Crystal & Symmetry & Functional & Result \\
\hline
Sc6Ti2O13 & Amm2 & DFT-LDA & maximum longitudinal piezoelectric constant e33 0.39 C/m²; d33,max 3.5 pC/N; maximum longitudinal piezoelectric voltage coefficient 19.7 mV m/N; maximum shear piezoelectric coefficient 8.1 pC/N; hydrostatic piezoelectric charge coefficient 2.1 pC/N; maximum electromechanical coupling coefficient k_t² 0.4 % \\
B6Ba4Be2Cl2INaO18Zr2 & P4_2nm, No. 102 & GGA-PBEsol & maximum longitudinal piezoelectric constant e33 1.53 C/m²; d33,max 20.4 pC/N; maximum longitudinal piezoelectric voltage coefficient 157.0 mV m/N; maximum shear piezoelectric coefficient 21.4 pC/N; hydrostatic piezoelectric charge coefficient 8.9 pC/N; maximum electromechanical coupling coefficient k_t² 20.3 % \\
ClF11H24N12Zn12 & Cm, No. 8 & r2SCAN meta-GGA & maximum longitudinal piezoelectric constant e33 0.84 C/m²; maximum longitudinal piezoelectric voltage coefficient 728.5 mV m/N; maximum electromechanical coupling coefficient k_t² 51.0 %; maximum thickness-shear electromechanical coupling coefficient k² 27.4 %; maximum e31,f 0.49 C/m²; maximum energy harvesting figure of merit e31,f²/ε 2.7 GPa \\
Cs5F10Nb3O10Ta2 & Pc, No. 7 & r2SCAN meta-GGA & maximum longitudinal piezoelectric constant e33 5.24 C/m²; d33,max 196.8 pC/N; maximum longitudinal piezoelectric voltage coefficient 163.4 mV m/N; maximum shear piezoelectric coefficient 417.1 pC/N; hydrostatic piezoelectric charge coefficient 28.6 pC/N; maximum electromechanical coupling coefficient k_t² 50.4 % \\
layered perovskite La2O7Ti2 & P2_1, No. 4 & r2SCAN meta-GGA & maximum longitudinal piezoelectric constant e33 4.34 C/m²; d33,max 22.5 pC/N; maximum longitudinal piezoelectric voltage coefficient 40.5 mV m/N; maximum shear piezoelectric coefficient 22.1 pC/N; hydrostatic piezoelectric charge coefficient 12.6 pC/N; maximum electromechanical coupling coefficient k_t² 14.9 % \\
La5Y2Ga7O21 & R3 & r2SCAN meta-GGA & maximum longitudinal piezoelectric constant e33 3.16 C/m²; d33,max 12.2 pC/N; maximum longitudinal piezoelectric voltage coefficient 29.3 mV m/N; maximum shear piezoelectric coefficient 11.3 pC/N; hydrostatic piezoelectric charge coefficient 10.3 pC/N; maximum electromechanical coupling coefficient k_t² 8.8 % \\
Bi2FeGaO6 & P1, No. 1 & r²SCAN+U & maximum longitudinal piezoelectric constant e33 3.70 C/m²; d33,max 55.2 pC/N; maximum shear piezoelectric coefficient 118.5 pC/N; hydrostatic piezoelectric charge coefficient 19.2 pC/N; maximum e31,f 3.75 C/m² \\
BaNb6O21Rb6Sn & R3, No. 146 & r2SCAN meta-GGA & maximum longitudinal piezoelectric constant e33 6.86 C/m²; d33,max 186.6 pC/N; maximum longitudinal piezoelectric voltage coefficient 112.8 mV m/N; maximum shear piezoelectric coefficient 371.1 pC/N; hydrostatic piezoelectric charge coefficient 24.1 pC/N; maximum electromechanical coupling coefficient k_t² 52.4 % \\
GaO3Sc & Pna2_1, No. 33 & r2SCAN meta-GGA & maximum longitudinal piezoelectric constant e33 0.47 C/m²; d33,max 2.1 pC/N; maximum longitudinal piezoelectric voltage coefficient 15.5 mV m/N; maximum shear piezoelectric coefficient 4.6 pC/N; hydrostatic piezoelectric charge coefficient 2.2 pC/N; maximum electromechanical coupling coefficient k_t² 0.6 % \\
F6SnTi & C2, No. 5 & GGA-PBEsol & maximum longitudinal piezoelectric constant e33 1.00 C/m²; hydrostatic piezoelectric charge coefficient 10.9 pC/N; lowest eigenvalue of the piezoelectric strain tensor d_3jk (field along polar axis 3) -0.3 pC/N \\
wurtzite MnO & P6_3mc, No. 186 & r2SCAN meta-GGA & maximum longitudinal piezoelectric constant e33 0.81 C/m²; d33,max 16.4 pC/N; maximum shear piezoelectric coefficient 24.4 pC/N; hydrostatic piezoelectric charge coefficient 1.7 pC/N; lowest eigenvalue of the piezoelectric strain tensor d_3jk (field along polar axis 3) -14.5 pC/N; maximum e31,f 1.06 C/m² \\
Ba3BiFeTi3O12 & R3m & PBEsol+U & maximum longitudinal piezoelectric constant e33 4.00 C/m²; d33,max 39.9 pC/N; maximum longitudinal piezoelectric voltage coefficient 76.3 mV m/N; maximum shear piezoelectric coefficient 79.4 pC/N; hydrostatic piezoelectric charge coefficient 19.8 pC/N; maximum electromechanical coupling coefficient k_t² 21.6 % \\
wurtzite BeO & P6_3mc, No. 186 & GGA-PBEsol & maximum longitudinal piezoelectric constant e33 0.40 C/m²; d33,max 1.0 pC/N; maximum longitudinal piezoelectric voltage coefficient 15.4 mV m/N; maximum shear piezoelectric coefficient 1.4 pC/N; hydrostatic piezoelectric charge coefficient 0.1 pC/N; maximum electromechanical coupling coefficient k_t² 0.5 % \\
CaLiO4P & P6_3, No. 173 & r2SCAN meta-GGA & maximum longitudinal piezoelectric constant e33 0.24 C/m²; d33,max 1.4 pC/N; maximum longitudinal piezoelectric voltage coefficient 17.4 mV m/N; maximum shear piezoelectric coefficient 3.7 pC/N; hydrostatic piezoelectric charge coefficient 5.1 pC/N; maximum electromechanical coupling coefficient k_t² 0.4 % \\
Al3GeMgN5 & P2_1, No. 4 & r2SCAN meta-GGA & maximum longitudinal piezoelectric constant e33 1.34 C/m²; d33,max 5.0 pC/N; maximum longitudinal piezoelectric voltage coefficient 56.0 mV m/N; maximum shear piezoelectric coefficient 6.4 pC/N; hydrostatic piezoelectric charge coefficient 0.6 pC/N; maximum electromechanical coupling coefficient k_t² 5.9 % \\
BaBiFeO6Ti & Pmc2_1, No. 26 & r²SCAN+U & maximum longitudinal piezoelectric constant e33 5.79 C/m²; d33,max 67.6 pC/N; maximum shear piezoelectric coefficient 132.3 pC/N; hydrostatic piezoelectric charge coefficient 33.0 pC/N; lowest eigenvalue of the piezoelectric strain tensor d_3jk (field along polar axis 3) -18.4 pC/N; maximum e31,f 4.35 C/m² \\
Pb2FeNbO6 & R3 & PBEsol+U & maximum longitudinal piezoelectric constant e33 8.72 C/m²; maximum longitudinal piezoelectric voltage coefficient 64.6 mV m/N; hydrostatic piezoelectric charge coefficient 41.5 pC/N; maximum electromechanical coupling coefficient k_t² 34.8 %; maximum thickness-shear electromechanical coupling coefficient k² 55.6 %; maximum e31,f 10.97 C/m² \\
B8Ba4Cl2INaO18Sc2 & P4_2nm, No. 102 & r2SCAN meta-GGA & maximum longitudinal piezoelectric constant e33 0.85 C/m²; d33,max 10.7 pC/N; maximum longitudinal piezoelectric voltage coefficient 126.5 mV m/N; maximum shear piezoelectric coefficient 11.1 pC/N; hydrostatic piezoelectric charge coefficient 5.3 pC/N; maximum electromechanical coupling coefficient k_t² 9.1 % \\